First-principles data

Task: estimate the r2SCAN on HSE06 geometries result for W on In's site next to a vacancy of Ga in InGaZnO4 (P2/m) (Ga and Zn ordered in rows, charge +2, spin 1, on the In site with 6 O at a mean 2.19 Å, about C1 symmetry, nucleus: O with 2 Ga at 1.89 to 2.17 Å and 2 Zn at 1.98 to 1.99 Å, 4.27 Å from the atom with the most spin).
Answer: Voronoi atomic spin population ρ 0.078 electrons

Task: estimate the scalar-relativistic r2SCAN result for a neutral Al atom interacting with a neutral Rb atom in vacuum (lowest state found, referenced to the free atoms) (remark: not checked against measurements).
Answer: pair potential V(r) at r = 0.5 Å 1007.3 eV, pair potential V(r) at r = 0.6 Å 575.1 eV, pair potential V(r) at r = 0.7 Å 342.8 eV, pair potential V(r) at r = 0.8 Å 219.6 eV, pair potential V(r) at r = 0.9 Å 149.2 eV and pair potential V(r) at r = 1 Å 104.5 eV

Q: What does r2SCAN on r2SCAN+rVV10 geometries give for an O atom (in CO; bonded to C; accepting an H bond from N) of reacted CO (turned into CH2NO (with NH2 from the slab, on Si)) on β-Si₃N₄(0001) surface with 6.0 NH₂ and 6.0 NH groups per nm² (coverage 0.67 × 10¹⁴ cm⁻²) (remark: other products may be lower)?
A: The Bader atomic charge q(O) in the electronic ground state is -1.22 e.

Task: estimate the DFT-HSE06 result for the vacancy-Al pair (VO–AlHf) in ordered Hf₀.₅Zr₀.₅O₂ (Pc, #7) (polar orthorhombic phase, Hf and Zr in alternate (001) planes, charge +2, spin 1/2, on the O site with 2 Hf and 2 Zr at a mean 2.19 Å, about C1 symmetry, nucleus: Zr with 6 O at 2.01 to 2.23 Å, 3.22 Å from the atom with the most spin) (remark: the isotropic part is numerically unsure by about 3 MHz; the isotropic part lacks core polarization).
Answer: zirconium-91 principal hyperfine coupling (smallest in magnitude) 2.91 MHz, ⁹¹Zr principal hyperfine coupling constant of intermediate magnitude 3.04 MHz and ⁹¹Zr principal hyperfine coupling constant of largest magnitude 3.60 MHz